DFT results

Task: estimate the PBEsol result for a Zn substitutional on Al in GaAlNAs [Pmn2$_1$, orthorhombic] (1 in 8).
Answer: density of states within about 0.4 eV of the Fermi level 0.067 states/eV per atom

Task: estimate the rev-vdW-DF2 result for Pd substituting for Hf in 1T-HfTe2 [P-3m1] (1 in 9).
Answer: density of states within about 0.4 eV of the Fermi level 0.339 states/eV per atom

Task: estimate the r²SCAN+rVV10 result for a Mg substitutional on In (site 2 of 4) in In$_4$GaAlSb$_6$ [Pmm2, orthorhombic] (1 in 8) (remark: doubtful).
Answer: density of states within about 0.4 eV of the Fermi level 0.375 states/eV per atom

Task: estimate the PBEsol result for CoAg$_4$Cu$_3$ [P3m1, trigonal].
Answer: density of states within about 0.4 eV of the Fermi level 0.509 states/eV per atom, spin polarisation near the Fermi level -42.07 % and largest spin moment on one atom 1.773 μB